First-principles data

tetragonal Cs4TeHI (space group I4mm, tetragonal)
functional: DFT-PBEsol
B0: 11 GPa

cubic AlHfSr2O6 (space group Fm-3m, cubic)
functional: MACE-MPA-0 (machine-learned potential)
B0: 149 GPa

triclinic Zn2Mg2Hg3Se7 (space group P1, triclinic)
functional: PET-OMat-S (machine-learned potential)
B0: 46 GPa

trigonal Cu2YLaO4 (space group P-3m1, trigonal)
functional: SevenNet-0 (machine-learned potential)
B0: 106 GPa

Ca4Pd4ZnCd (space group C2/m)
functional: DFT-PBEsol
B0: 69 GPa

orthorhombic GaAl5 (space group Cmmm, orthorhombic)
functional: DFT-PBEsol
B0: 76 GPa

triclinic AlAgSiTe3Se (space group P1, triclinic)
functional: PET-OMAD-S (machine-learned potential)
B0: 32 GPa

marcasite-type RuSb2
functional: DFT-PBEsol
B0: 132 GPa

GaIn2BAs4 (space group P3m1)
functional: PET-OMAD-S (machine-learned potential)
B0: 64 GPa

monoclinic Nb2TiBaO8 (space group C2/m, monoclinic)
functional: DFT-PBEsol
B0: 43 GPa

monoclinic ordered Mg0.5Cd0.5S0.25Te0.75 (space group Cm, monoclinic)
functional: HSEsol
B0: 45 GPa

monoclinic ordered Mg0.5Zn0.5S0.25Te0.75 (space group Cm, monoclinic)
functional: MACE-MPA-0 (machine-learned potential)
B0: 42 GPa

La2ZnCu (space group Amm2)
functional: PET-OMat-S (machine-learned potential)
B0: 43 GPa

TiRh4Al3 (space group P4/mmm)
functional: PET-OMat-S (machine-learned potential)
B0: 189 GPa

CaMg5As4 (space group P-3m1)
functional: DFT-PBEsol
B0: 55 GPa

tetragonal IrNb4 (space group I4/m, tetragonal)
functional: DFT-PBEsol
B0: 220 GPa

rhombohedral CsClF6 (space group R-3m, rhombohedral)
functional: DFT-HSE06
B0: 9 GPa

monoclinic LiH3S2 (space group C2/m, monoclinic)
functional: SevenNet-0+D3(BJ) (machine-learned potential)
B0: 19 GPa

LaYAl2 (space group Amm2)
functional: SevenNet-l3i5 (machine-learned potential)
B0: 49 GPa

tetragonal ordered In0.4Ga0.4Al0.2P (space group I-4m2, tetragonal)
functional: DFT-PBEsol
B0: 77 GPa

GeHgS2 (space group P-3m1)
functional: PET-OMAD-S (machine-learned potential)
B0: 32 GPa

tetragonal Cd4CsAs3 (space group P4/mmm, tetragonal)
functional: DFT-PBEsol
B0: 30 GPa

GaAlPBi (space group P-4m2)
functional: PET-OMAD-S (machine-learned potential)
B0: 56 GPa

Ba4P2ClBr (space group P2/m)
functional: GAM
B0: 27 GPa